First-principles data

Formula, System, Theory, Remark, Result
reaction of In(OH)2(H2O)–NHIn(OH)2(H2O) (model compound for InN) with HF and the H3O⁺ ion that cleaves the In–N linkage in water, "3 additional explicit water molecules, 1 M preassociated etchant, incoming ligand binds to the metal first", ωB97M-V/SMD//B3LYP-D4, "this method missed its lab check; the change with temperature is unreliable; the metal has fewer neighbors than in many solids, so may react far more easily than its film; the metal may hold too few waters; ωB97M-V's barriers on metals are below measured ones; forms with a further bridge, which can be much lower, were left out", ΔG‡ at 80 °C (maximum rise in G from the reactants or any prior minimum) 70.0 kJ mol⁻¹; lg(k/s⁻¹) per bond from Eyring theory at 80 °C and c(preassociated etchant) = 1 mol/L 2.5
the aqueous cleavage of the Ti-N bond of Ti(OOH)(OH)2-NHTi(OH)3 (a cluster model of titanium nitride in peroxide) by water, "3 further explicit waters, in pure water, hydrolysis", ωB97M-V/SMD//B3LYP-D4, "this method missed its lab check; the change with temperature is unreliable; the metal has fewer neighbors than in many solids, so may react far more easily than its film; the metal may hold too few waters; ωB97M-V's barriers on metals are below measured ones; forms with a further bridge, which can be much lower, were left out", "ΔG‡ at 80 °C (maximum rise in G from the reactants or any prior minimum) 23.7 kJ mol⁻¹; log₁₀(k_TST/s⁻¹) per bond (pure H₂O, 80 °C) 9.4; ΔG‡ at 160 °C (maximum rise in G from the reactants or any prior minimum) 33.5 kJ mol⁻¹; log₁₀(k_TST/s⁻¹) per bond (pure H₂O, 160 °C) 8.9"
aqueous cleavage of the Si-Si bond of SiH2(OH)-SiH2PH2 (a cluster model of phosphorus-doped silicon) by water, "extra explicit H2O: 3, medium: pure water, mechanism: direct with no adduct", ωB97M-V/SMD//B3LYP-D4, this method missed its lab check; the change with temperature is unreliable, "ΔG‡ at 80 °C (maximum rise in G from the reactants or any prior minimum) 110.0 kJ mol⁻¹; log₁₀(k_TST/s⁻¹) per bond (pure H₂O, 80 °C) -3.4; ΔG‡ at 160 °C (maximum rise in G from the reactants or any prior minimum) 123.1 kJ mol⁻¹; log₁₀(k_TST/s⁻¹) per bond (pure H₂O, 160 °C) -1.9"
aqueous cleavage of the Ge-Ge bond of GeH3-GeH3 (a cluster model of germanium) by OH⁻, "extra explicit H2O: 3, etchant: 1 mol/L, pathway: direct, no adduct", ωB97M-V/SMD//B3LYP-D4, this method missed its lab check; the change with temperature is unreliable; ωB97M-V's barriers for Ge and SiGe are far above those from measured etch rates, ΔG‡ at 80 °C (maximum rise in G from the reactants or any prior minimum) 113.8 kJ mol⁻¹; lg(k/s⁻¹) per bond from Eyring theory at 80 °C and c(etchant) = 1 mol/L -4.0
cleavage of the Si–O bond by HF in water for the Si(OSiH3)2(OCH3)-OSiH3 cluster model of SiO2, "1 M etchant, 3 more waters treated explicitly, associative channel", ωB97M-V/SMD//B3LYP-D4, this method missed its lab check; the change with temperature is unreliable, ΔG‡ at 80 °C (maximum rise in G from the reactants or any prior minimum) 76.8 kJ mol⁻¹; lg(k/s⁻¹) per bond from Eyring theory at 80 °C and c(etchant) = 1 mol/L 1.5
Si-H bond cleavage in Si(GeH3)2(OH)-H (SiGe cluster model) by aqueous HF, "1 M etchant, 3 more waters treated explicitly, associative channel", ωB97M-V/SMD//B3LYP-D4, this method missed its lab check; the change with temperature is unreliable, ΔG‡ at 80 °C (maximum rise in G from the reactants or any prior minimum) 79.4 kJ mol⁻¹; lg(k/s⁻¹) per bond from Eyring theory at 80 °C and c(etchant) = 1 mol/L 1.1
Ga–P bond cleavage in Ga(OH)2(H2O)-PH2 (a cluster model of GaP) by OH⁻ in aqueous solution, "2 additional explicit water molecules, 1 M etchant, hydrolysis", ωB97M-V/SMD//B3LYP-D4, "this method missed its lab check; the change with temperature is unreliable; the metal has fewer neighbors than in many solids, so may react far more easily than its film; the metal may hold too few waters; ωB97M-V's barriers on metals are below measured ones", ΔG‡ at 80 °C (maximum rise in G from the reactants or any prior minimum) 94.6 kJ mol⁻¹; lg(k/s⁻¹) per bond from Eyring theory at 80 °C and c(etchant) = 1 mol/L -1.1
the aqueous cleavage of the In-Sb bond of In(OH)2(H2O)-SbH2 (a cluster model of InSb) by water, "3 further explicit waters, in pure water, hydrolysis", ωB97M-V/SMD//B3LYP-D4, "this method missed its lab check; the change with temperature is unreliable; the metal has fewer neighbors than in many solids, so may react far more easily than its film; the metal may hold too few waters; ωB97M-V's barriers on metals are below measured ones", "ΔG‡ at 80 °C (maximum rise in G from the reactants or any prior minimum) 136.6 kJ mol⁻¹; log₁₀(k_TST/s⁻¹) per bond (pure H₂O, 80 °C) -7.3; ΔG‡ at 160 °C (maximum rise in G from the reactants or any prior minimum) 151.7 kJ mol⁻¹; log₁₀(k_TST/s⁻¹) per bond (pure H₂O, 160 °C) -5.3"
aqueous HO2⁻ oxidation of the Si–Ge bond in SiGe below its native oxide (modeled by the cluster Si(OSiH3)(GeH3)2-GeH3), "3 extra explicit H2O, [etchant] = 1 M, multistep oxidation pathway", ωB97M-V/SMD//B3LYP-D4, "this method missed its lab check; the change with temperature is unreliable; rough, as its top isn't a saddle; ωB97M-V's barriers for Ge and SiGe are far above those from measured etch rates", ΔG‡ at 80 °C (maximum rise in G from the reactants or any prior minimum) 33.7 kJ mol⁻¹; lg(k/s⁻¹) per bond from Eyring theory at 80 °C and c(etchant) = 1 mol/L 7.9
aqueous cleavage of the Si-H bond of Si(OSiH3)3-H (a cluster model of silicon's native oxide) by HF with H3O⁺, "associative mechanism, 3 additional explicit waters, preformed etchant complex at 1 mol/L", ωB97M-V/SMD//B3LYP-D4, this method missed its lab check; the change with temperature is unreliable, ΔG‡ at 80 °C (maximum rise in G from the reactants or any prior minimum) 108.6 kJ mol⁻¹; lg(k/s⁻¹) per bond from Eyring theory at 80 °C and c(preassociated etchant) = 1 mol/L -3.2
attack of OH⁻(aq) that breaks the Hf–O bond of HfF3-OSi(OH)3 (a cluster representing hafnium silicate), "3 additional explicit water molecules, 1 M etchant, hydrolysis", ωB97M-V/SMD//B3LYP-D4, "this method missed its lab check; the change with temperature is unreliable; rough, as its top isn't a saddle; the metal has fewer neighbors than in many solids, so may react far more easily than its film; the metal may hold too few waters; ωB97M-V's barriers on metals are below measured ones; forms with a further bridge, which can be much lower, were left out", ΔG‡ at 80 °C (maximum rise in G from the reactants or any prior minimum) 56.7 kJ mol⁻¹; lg(k/s⁻¹) per bond from Eyring theory at 80 °C and c(etchant) = 1 mol/L 4.5
the aqueous cleavage of the Si-O bond of SiH3-OSiH3 (a cluster model of hydrogen silsesquioxane) by water, "3 further explicit waters, in pure water, associative path", ωB97M-V/SMD//B3LYP-D4, this method missed its lab check; the change with temperature is unreliable, "ΔG‡ at 80 °C (maximum rise in G from the reactants or any prior minimum) 97.4 kJ mol⁻¹; log₁₀(k_TST/s⁻¹) per bond (pure H₂O, 80 °C) -1.5; ΔG‡ at 160 °C (maximum rise in G from the reactants or any prior minimum) 111.3 kJ mol⁻¹; log₁₀(k_TST/s⁻¹) per bond (pure H₂O, 160 °C) -0.5"
aqueous-phase Ge–O bond cleavage by H2O in the Ge(OH)3-OSiH3 model cluster for the oxide of SiGe, "model with 3 extra explicit waters, reacting associatively in pure water", ωB97M-V/SMD//B3LYP-D4, this method missed its lab check; the change with temperature is unreliable, "ΔG‡ at 80 °C (maximum rise in G from the reactants or any prior minimum) 63.1 kJ mol⁻¹; log₁₀(k_TST/s⁻¹) per bond (pure H₂O, 80 °C) 3.5; ΔG‡ at 160 °C (maximum rise in G from the reactants or any prior minimum) 79.6 kJ mol⁻¹; log₁₀(k_TST/s⁻¹) per bond (pure H₂O, 160 °C) 3.4"
wet-etch reaction in which HCl in water breaks the Si-Si bond of silicon modeled as a Si(SiH3)F2-SiH3 cluster, "associative mechanism, 3 additional explicit waters, preformed etchant complex at 1 mol/L", ωB97M-V/SMD//B3LYP-D4, this method missed its lab check; the change with temperature is unreliable, ΔG‡ at 80 °C (maximum rise in G from the reactants or any prior minimum) 121.4 kJ mol⁻¹; lg(k/s⁻¹) per bond from Eyring theory at 80 °C and c(preassociated etchant) = 1 mol/L -5.1
the aqueous cleavage of the Si-Si bond of Si(OSiH3)(SiH3)(OH)-SiH3 (a cluster model of silicon with oxygen) by HF2⁻, "3 further explicit waters, etchant at 1 mol/L, associative path", ωB97M-V/SMD//B3LYP-D4, this method missed its lab check; the change with temperature is unreliable, ΔG‡ at 80 °C (maximum rise in G from the reactants or any prior minimum) 58.0 kJ mol⁻¹; lg(k/s⁻¹) per bond from Eyring theory at 80 °C and c(etchant) = 1 mol/L 4.3
the aqueous cleavage of the Si-C bond of Si(OH)2F-CH3 (a cluster model of a low-k organosilicate) by HF2⁻, "3 further explicit waters, etchant at 1 mol/L, direct path with no adduct", ωB97M-V/SMD//B3LYP-D4, this method missed its lab check; the change with temperature is unreliable, ΔG‡ at 80 °C (maximum rise in G from the reactants or any prior minimum) 153.4 kJ mol⁻¹; lg(k/s⁻¹) per bond from Eyring theory at 80 °C and c(etchant) = 1 mol/L -9.8
the aqueous cleavage of the Zr-N bond of Zr(OH)3-NHZr(OH)3 (a cluster model of the oxidised surface of a nitride of Zr) by F⁻, "3 further explicit waters, etchant at 1 mol/L, a path on which the metal first binds the new group", ωB97M-V/SMD//B3LYP-D4, "this method missed its lab check; the change with temperature is unreliable; the metal has fewer neighbors than in many solids, so may react far more easily than its film; the metal may hold too few waters; ωB97M-V's barriers on metals are below measured ones; forms with a further bridge, which can be much lower, were left out", ΔG‡ at 80 °C (maximum rise in G from the reactants or any prior minimum) 59.4 kJ mol⁻¹; lg(k/s⁻¹) per bond from Eyring theory at 80 °C and c(etchant) = 1 mol/L 4.1
Si-O bond breaking by OH⁻(aq) in a cluster model of hydrogen silsesquioxane (SiH2(OSiH3)-OSiH3), "1 M etchant, 3 more waters treated explicitly, associative channel", ωB97M-V/SMD//B3LYP-D4, this method missed its lab check; the change with temperature is unreliable, ΔG‡ at 80 °C (maximum rise in G from the reactants or any prior minimum) 50.8 kJ mol⁻¹; lg(k/s⁻¹) per bond from Eyring theory at 80 °C and c(etchant) = 1 mol/L 5.4
the aqueous oxidation of the Ge-H bond of GeH(GeH3)2-H (a cluster model of germanium) by HO2⁻, "2 further explicit waters, etchant at 1 mol/L, one-step oxidation", ωB97M-V/SMD//B3LYP-D4, "this method missed its lab check; the change with temperature is unreliable; B3LYP-D4 and ωB97M-V disagree, so the saddle may be misplaced; probably too high, as this functional overestimates saddles with a long O-O bond; ωB97M-V's barriers for Ge and SiGe are far above those from measured etch rates", ΔG‡ at 80 °C (maximum rise in G from the reactants or any prior minimum) 150.1 kJ mol⁻¹; lg(k/s⁻¹) per bond from Eyring theory at 80 °C and c(etchant) = 1 mol/L -9.3
aqueous-phase oxidation by the HO2⁻ anion of the Si–H bond in SiGe modeled as a Si(GeH3)F2–H cluster, "3 extra explicit H2O, [etchant] = 1 M, multistep oxidation pathway", ωB97M-V/SMD//B3LYP-D4, "this method missed its lab check; the change with temperature is unreliable; probably too high, as this functional overestimates saddles with a long O-O bond", ΔG‡ at 80 °C (maximum rise in G from the reactants or any prior minimum) 76.3 kJ mol⁻¹; lg(k/s⁻¹) per bond from Eyring theory at 80 °C and c(etchant) = 1 mol/L 1.6
H3O⁺-assisted hydrolysis of Si(CH3)(OH)2–OSiH3 (a cluster mimicking low-k organosilica) at the Si–O bond in water, "1 M etchant, 3 more waters treated explicitly, associative channel", ωB97M-V/SMD//B3LYP-D4, "this method missed its lab check; the change with temperature is unreliable; probably too high, as the hydronium must stay beside the bond", ΔG‡ at 80 °C (maximum rise in G from the reactants or any prior minimum) 98.6 kJ mol⁻¹; lg(k/s⁻¹) per bond from Eyring theory at 80 °C and c(etchant) = 1 mol/L -1.7; ΔG‡ at 160 °C (maximum rise in G from the reactants or any prior minimum) 114.2 kJ mol⁻¹; lg(k/s⁻¹) per bond from Eyring theory at 160 °C and c(etchant) = 1 mol/L -0.8
"acid-promoted hydrolysis of the Ta–N linkage in TaO(OH)2-NHTaO(OH)2, a molecular model of surface-oxidised tantalum nitride, by H3O⁺ in the aqueous phase", "3 additional explicit water molecules, 1 M etchant, hydrolysis", ωB97M-V/SMD//B3LYP-D4, "this method missed its lab check; the change with temperature is unreliable; the metal has fewer neighbors than in many solids, so may react far more easily than its film; the metal may hold too few waters; ωB97M-V's barriers on metals are below measured ones; forms with a further bridge, which can be much lower, were left out", ΔG‡ at 80 °C (maximum rise in G from the reactants or any prior minimum) 42.0 kJ mol⁻¹; lg(k/s⁻¹) per bond from Eyring theory at 80 °C and c(etchant) = 1 mol/L 6.7; ΔG‡ at 160 °C (maximum rise in G from the reactants or any prior minimum) 42.1 kJ mol⁻¹; lg(k/s⁻¹) per bond from Eyring theory at 160 °C and c(etchant) = 1 mol/L 7.9
the aqueous cleavage of the Si-O bond of Si(OSiH3)F2-OSiH3 (a cluster model of SiO2) by HO2⁻ (keeping its O-O bond), "3 further explicit waters, etchant at 1 mol/L, associative path", ωB97M-V/SMD//B3LYP-D4, this method missed its lab check; the change with temperature is unreliable, largest free energy barrier at 80 °C measured from the reactants or any preceding on- or off-pathway minimum 73.4 kJ mol⁻¹; lg(k/s⁻¹) per bond from Eyring theory at 80 °C and c(etchant) = 1 mol/L 2.0
aqueous cleavage of the Si-Si bond of Si(BH3⁻)(SiH3)(OH)-SiH3 (a cluster model of silicon with boron) by HF, "extra explicit H2O: 3, etchant: 1 mol/L, pathway: direct, no adduct", ωB97M-V/SMD//B3LYP-D4, this method missed its lab check; the change with temperature is unreliable, ΔG‡ at 80 °C (maximum rise in G from the reactants or any prior minimum) 107.8 kJ mol⁻¹; lg(k/s⁻¹) per bond from Eyring theory at 80 °C and c(etchant) = 1 mol/L -3.1